Ti2Ni2SiGe [P-4m2] was studied in PBE0 (remark: doubtful: it includes the strain energy of another functional's geometry), where its alloy formation enthalpy from the F-43m parent compounds TiNiSi and TiNiGe equals 0.189 meV atom⁻¹.